First-principles data

An O atom (bonded to 2 In and 2 Ga; 3.18 Å from the defect) at an O vacancy (charge 0; the missing O was bonded to 2 In and 1 Ga; nearest metals Ga at 1.1 Å, In at 2.0 Å, In at 3.0 Å, Zn at 3.2 Å and In at 3.6 Å) in melt-quenched amorphous InGaZnO4 (quench rate 270 K/ps) was studied in r²SCAN (remark: such values missed their lab check; a learned potential made the glass; includes a lasting rearrangement of the glass), where its ¹⁷O quadrupole coupling C_Q (eQV_zz/h) equals 3.30 MHz and its electric field gradient asymmetry parameter equals 0.57.
Within RPBE//r2SCAN+rVV10, the etch reaction MgO(s) + 2 Hhfac(g) → Mg(hfac)2(g) + H2O(g) of bulk MgO (Fm-3m) (remark: only r2SCAN+rVV10 has a lab check's verdict) is found to have an overall ΔE per removed atom of -0.56 eV.
1-hexene adsorbed on non-crystalline Al2O3 with 7.2 surface OH groups per square nanometer (in-plane cell area 1.11 nm²) was studied in transition-state theory on HSE06-D3(BJ)//r2SCAN+rVV10 (remark: not checked against measurements; one patch of a glass that a learned potential made; the slab has a lower form), where its Arrhenius activation energy Ea,des for desorption of the intact molecule, T = 250 °C equals 0.74 eV, its lg(k_des/s⁻¹), molecular desorption, T = 150 °C equals 8.0, its lg(k_des/s⁻¹), molecular desorption, T = 250 °C equals 9.7, its lg(k_des/s⁻¹), molecular desorption, T = 350 °C equals 10.8 and its lg(k_des/s⁻¹), molecular desorption, T = 450 °C equals 11.6.
Diffusion of gold-site platinum via gold vacancies in face-centered cubic Au (path: the lowest for long-range travel) was studied in GGA-PBEsol (remark: a rival form or path lies close; this method missed its lab check), where its diffusion barrier at -1.5% volume change under isotropic (hydrostatic) strain equals 1.265 eV, its diffusion barrier at +1.5% volume change under isotropic (hydrostatic) strain equals 1.168 eV, its migration energy at -2% biaxial strain in the (111) plane for the most favorable orientation equals 1.224 eV, its migration energy at +2% biaxial strain in the (111) plane for the most favorable orientation equals 1.166 eV, its Em under [100] uniaxial stress at -1% strain (most favourable orientation) equals 1.192 eV and its Em under [100] uniaxial stress at +1% strain (most favourable orientation) equals 1.153 eV.
Within rev-vdW-DF2//r2SCAN+rVV10, the reaction HfCp2Me2 → C12H15Hf* + H* (by C-H scission; HfCp2Me2 = bis(cyclopentadienyl)dimethylhafnium) on clean (0001) surface of ruthenium (in-plane cell area 1.01 nm²) (remark: not checked against measurements) is found to have a reaction energy to the adsorbed products, relative to the separated reactants of -1.85 eV.
An In atom (bonded to 6 O at 2.10 to 2.36 Å) in amorphous In-Ga-Zn oxide (In:Ga:Zn = 10:1:1) (defect-free, quenched sample 4) was studied in LAK on r2SCAN geometries (remark: such values missed their lab check, which had only other elements; a learned potential made the glass), where its quadrupole coupling constant C_Q of ¹¹⁵In equals -235 MHz.
The etch step (*O)2(*S)SiF + HF(g) + HF(g) → (*O)(*S)SiF2 + *OH + HF(g) (HF breaking the Si-O back bond, with a second HF as the proton's relay; S in place of one of the site's O neighbours) on hydroxylated α-cristobalite SiO2(101) surface with a single-silanol density of 4.9 OH/nm² (1.63 nm² slab cell) was studied in r2SCAN+rVV10, where its r(Si-F) at the TS, bond formed equals 1.99 Å, its r(F-H) at the TS, bond formed equals 1.16 Å, its r(O-H) at the TS, bond formed equals 1.09 Å, its F-H interatomic distance at the saddle point, shorter of two bonds the reaction breaks equals 1.11 Å, its F-H distance at the transition state, a bond that the reaction breaks, longer of two equals 1.31 Å and its silicon-oxygen distance in the transition-state geometry, for the bond that breaks equals 1.73 Å.
Within r²SCAN, a Ga atom (bonded to 4 O; 3.47 Å from the defect) at an O vacancy (charge +2; the missing O was bonded to 2 In and 1 Ga; nearest metals In at 2.2 Å, In at 2.2 Å, Ga at 2.3 Å, Ga at 3.5 Å and Ga at 3.5 Å) in non-crystalline In-Ga oxide of metal composition In:Ga = 1:1 (remark: such values missed their lab check; a learned potential made the glass) is found to have a ⁷¹Ga quadrupolar coupling constant C_Q of 10.0 MHz and an electric field gradient asymmetry parameter of 0.88.
the gas-phase reaction SiBr → Si + Br was studied in a collision-limit estimate on r2SCAN-D4//PBE0-D3(BJ) (remark: not checked against measurements), where its upper limit of log10 k∞ (k∞ in s⁻¹) at 200 °C equals -26.0, its upper limit of log10 k∞ (k∞ in s⁻¹) at 300 °C equals -18.9 and its upper limit of log10 k∞ (k∞ in s⁻¹) at 400 °C equals -13.9.
Within transition-state theory on rev-vdW-DF2//r2SCAN+rVV10, the reaction [C5H13O2Si]* + Ru(tmm)(CO)3 → [C5H13O2Si]Ru(tmm)(CO)2* + CO (Ru(tmm)(CO)3 = tricarbonyl(trimethylenemethane)ruthenium) at a full inhibitor layer of trimethoxy(propyl)silane (bound by Si(nPr)(OMe)3 + H* → SiC5H13O2* + CH4O; 2.3 per nm²) on monoclinic ZrO2(-111), hydroxylated (4.5 bridging OH per nm²) (1.33 nm² surface unit cell, gas-phase pressure of 10 Pa) (remark: not checked against measurements; from a constrained structure, not a true saddle; the final products' energy is unknown; with estimated vibrations) is found to have a log10 of the net rate per site in s⁻¹ at 150 °C, ignoring competing reactions of -52.4, a log10 of the net rate per site in s⁻¹ at 250 °C, ignoring competing reactions of -42.4 and a log10 of the net rate per site in s⁻¹ at 350 °C, ignoring competing reactions of -35.7.
Within HSE06 (relaxed in HSE06), Cl-doped amorphous In-Zn-O (one Cl_O, In:Zn = 1:1) (remark: a learned potential made the glass; not checked against measurements; some sites trap no further electrons; some of its traps are shallow in r2SCAN, and may ionise in a larger cell) is found to have a standard deviation of the (+1/-1) charge transition level over sites of 0.32 eV.
gaseous C2N2 (name: cyanogen) was studied in r2SCAN-D4//ωB97X-D3(BJ) (remark: not checked against measurements), where its VDE of the anion equals 0.94 eV.